compound & symmetry & case & method & result & measured \\
\hline
Be4 S7 Se1 Zn4 & P3m1 & - & GGA-PBEsol & long-wavelength refractive index n$_∞$ averaged over polarisation directions 2.409; birefringence Δn (n$_e$ − n$_o$) 0.049 & - \\
Nb1 O8 Sc1 Si2 & I$\bar{4}$m2 & - & GGA-PBEsol & long-wavelength refractive index n$_∞$ averaged over polarisation directions 2.168; birefringence Δn (n$_e$ − n$_o$) 0.064 & - \\
Mg6CdO7 & R-3m & - & GGA-PBEsol & long-wavelength refractive index n$_∞$ averaged over polarisation directions 1.895; birefringence Δn (n$_e$ − n$_o$) -0.001 & - \\
Al2 C2 Sr1 & P$\bar{3}$m1 & - & GGA-PBEsol & long-wavelength refractive index n$_∞$ averaged over polarisation directions 3.206 & - \\
Se1 Sr2 Te1 & R$\bar{3}$m & - & GGA-PBEsol & long-wavelength refractive index n$_∞$ averaged over polarisation directions 2.425; birefringence Δn (n$_e$ − n$_o$) -0.010 & - \\
Al1 Cd1 Ga1 Na2 Se8 Zn3 & P1 & on the lattice of Na2CdZn3AlGaS8 & r²SCAN & long-wavelength refractive index n$_∞$ averaged over polarisation directions 2.365 & - \\
CsKS & P4/nmm & - & GGA-PBEsol & long-wavelength refractive index n$_∞$ averaged over polarisation directions 1.937; birefringence Δn (n$_e$ − n$_o$) 0.064 & - \\
Ga4 Mg1 O8 Zn1 & R3m & - & GGA-PBEsol & long-wavelength refractive index n$_∞$ averaged over polarisation directions 2.036; birefringence Δn (n$_e$ − n$_o$) -0.028 & Zn0.5Mg0.5Ga2O4 (alloy, spinel, Fd-3m): refractive index = 2.013 (single crystal, at 300 nm, ellipsometry) \\